Calculated properties

the gas-phase protolysis WF6 + HI → WF5I + HF by ωB97X-D3(BJ) → R_W–F (reacting bond in reactant 1) 1.84 Å, Mayer's bond order for the reacting tungsten-fluorine bond in the first-listed reactant 1.09, q_Hirshfeld(W) in the first reactant 0.99 e, bond distance d(H–I) (reactant 2, reacting bond) 1.61 Å, BO_Mayer(H–I) of the reacting bond in reactant 2 0.99
the gas-phase ligand exchange WOF4 + Al(CH3)3 → WO(CH3)F3 + Al(CH3)2F by ωB97X-D3(BJ) → R_W–F (reacting bond in reactant 1) 1.85 Å, Mayer's bond order for the reacting tungsten-fluorine bond in the first-listed reactant 1.02, q_Hirshfeld(W) in the first reactant 1.01 e, bond distance d(Al–C) (reactant 2, reacting bond) 1.96 Å, BO_Mayer(Al–C) of the reacting bond in reactant 2 1.05, Hirshfeld partial charge on the Al atom of the second reactant 0.59 e
activated complex in the gas-phase conversion of WF6 and Si(OH)(CH3)(OSiH3)2 into W(OSi(CH3)(OSiH3)2)F5 and HF, singlet path; second reactant: a molecular model of a silanol beside a methyl; surface modeled: a low-k organosilicate by ωB97X-D3(BJ) → length of the W-F bond being cleaved 2.23 Å, breaking-bond W-F MBO 0.46, length of the H-O bond being cleaved 1.28 Å, breaking-bond H-O MBO 0.33, forming W–O bond length 2.00 Å, MBO of the forming W–O bond 0.83
WF6 + SiH4 → W(SiH3)F5 + HF silylation transition state in the gas phase, on the singlet surface by ωB97X-D3(BJ) → length of the W-F bond being cleaved 2.14 Å, breaking-bond W-F MBO 0.52, length of the H-Si bond being cleaved 1.81 Å, breaking-bond H-Si MBO 0.31, forming W–Si bond length 2.79 Å, MBO of the forming W–Si bond 0.65
the gas-phase reaction WF6 + cyclo[NHSiH2NHSiH2] → W(cyclo[NSiH2NHSiH2])F5 + HF, second reactant: a molecular model of a silazane ring of two Si; surface modeled: silicon nitride by ωB97X-D3(BJ) → R_W–F (reacting bond in reactant 1) 1.84 Å, Mayer's bond order for the reacting tungsten-fluorine bond in the first-listed reactant 1.09, q_Hirshfeld(W) in the first reactant 0.99 e
gaseous WF3(OH)⁺, doublet, cation of: trifluoro(hydroxo)tungsten by ωB97X-D3(BJ) → distance between the central W atom and a coordinating F atom 1.801 Å, W–O distance 1.790 Å, θ_min(F–W–F) 99 °, widest F–W–F angle 129 °, smallest F–W–O bond angle 101 °, ∠(F–W–O)_max 132 °
gas-phase reaction WF6 + cyclo[OSiH2OSiH2OSiH2OSiH2] → W(OSiH2OSiH2OSiH2OSiH2F)F5, second reactant: a molecular model of a siloxane ring of four Si; surface modeled: silica by ωB97X-D3(BJ) → interatomic distance of the former W–F bond in the product 3.66 Å, Mayer bond order of the broken W-F bond in the product 0.00, W-O distance in the product (new bond) 1.81 Å, Mayer bond order of the new W-O bond in the product 1.29, Si-F distance in the product (new bond) 1.61 Å, Mayer bond order of the new Si-F bond in the product 1.02
gaseous WF6(thf), thf: tetrahydrofuran by PBE0-D3(BJ) → central-atom-to-ligand W-F distance 1.858 Å, central-atom-to-ligand W-O distance 2.253 Å, partial charge on the central W from IAO population analysis 2.46 e, QTAIM charge on the central W 3.52 e
transition state for the gas-phase ligand-exchange reaction WF6 + AlH(CH3)2 → WHF5 + Al(CH3)2F, 2-step reaction in the singlet state, step 1 by ωB97X-D3(BJ) → length of the W–F bond that is cleaved in the reaction 1.92 Å, Mayer bond order of the reaction's scissile W–F bond 0.76, length of the Al–H bond that is cleaved in the reaction 1.61 Å, Mayer bond order of the reaction's scissile Al–H bond 0.83, d(W–H) for the bond formed by the reaction 2.87 Å, Mayer bond order of the new W–H bond made by the reaction 0.13
entrance-channel complex of the gas-phase WF6 + N2H4 → W(NH2NH)F5 + HF protolysis, multiplicity = 1 by ωB97X-D3(BJ) → length of the W–F bond that is cleaved in the reaction 1.88 Å, Mayer bond order of the reaction's scissile W–F bond 0.99, length of the H–N bond that is cleaved in the reaction 1.02 Å, Mayer bond order of the reaction's scissile H–N bond 0.94, d(W–N) for the bond formed by the reaction 2.28 Å, Mayer bond order of the new W–N bond made by the reaction 0.62
exit-channel complex of the gas-phase WOF4 + H → WOF3 + HF abstraction, spin-1/2 state by ωB97X-D3(BJ) → length of the W–F bond that is cleaved in the reaction 2.27 Å, Mayer bond order of the reaction's scissile W–F bond 0.26, d(H–F) for the bond formed by the reaction 0.95 Å, Mayer bond order of the new H–F bond made by the reaction 0.89
ligand-exchange intermediate for WF6(g) + TiCl4(g) → WClF5(g) + TiCl3F(g), S = 0, new bonds formed and old bonds not yet broken by ωB97X-D3(BJ) → length of the W–F bond that is cleaved in the reaction 2.04 Å, Mayer bond order of the reaction's scissile W–F bond 0.52, length of the Ti–Cl bond that is cleaved in the reaction 2.36 Å, Mayer bond order of the reaction's scissile Ti–Cl bond 0.71, d(W–Cl) for the bond formed by the reaction 2.60 Å, Mayer bond order of the new W–Cl bond made by the reaction 0.50
gas-phase reaction WF6 + B(OH)(OSiH3)2 → W(OB(OSiH3)2)F5 + HF, second reactant: a molecular model of boron's hydroxyl; surface modeled: silica by ωB97X-D3(BJ) → R_W–F (reacting bond in reactant 1) 1.84 Å, Mayer's bond order for the reacting tungsten-fluorine bond in the first-listed reactant 1.09, q_Hirshfeld(W) in the first reactant 0.99 e, bond distance d(H–O) (reactant 2, reacting bond) 0.96 Å, BO_Mayer(H–O) of the reacting bond in reactant 2 0.91